The (001) surface of RhAs2 [P21/c] (8.4 Å film) was studied in GGA-PBEsol, where its specific surface energy equals 1.20 J/m². Within DFT-LDA, Ti4InGeN2 [P-6m2] is found to have a density of electronic states g(E) within roughly 0.2 eV on either side of the Fermi level of 0.548 states/eV per atom. Nb-site Ag (AgNb) in Nb3Te4 [P63/m] (site fraction 1/12) was studied in r²SCAN, where its substitution energy equals 1.67 eV. ZrS2 [Fd-3m] was studied in GGA-PBEsol, where its longitudinal wave velocity of the polycrystalline aggregate equals 4.593 km/s, its transverse elastic wave velocity in the polycrystal equals 2.741 km/s and its Debye temperature ΘD from the average sound velocity equals 319.3 K.